amorphous oxide of In and Ga in the atomic ratio 3:1, O atom (neighbours Ga at 1.96 Å (which has 4 O), Ga at 1.97 Å (4 O), In at 2.17 Å (4 O); 2.24 Å from the defect) at an O vacancy (charge +2; the missing O was bonded to 3 In and 1 Ga; nearest metals Ga at 2.0 Å, In at 2.3 Å, In at 2.7 Å, In at 2.8 Å and In at 3.1 Å), 1 eV broadening applied, energy calibrant: measured ZnO peak by LAK with a full core hole on r2SCAN geometries (remark: not checked against measurements; a learned potential made the glass) => peak cross-section of the O K-edge absorption (1st of 3 peaks) 1.17 Mb, peak cross-section of the O K-edge absorption (2nd of 3 peaks) 0.81 Mb, peak cross-section of the O K-edge absorption (3rd of 3 peaks) 0.46 Mb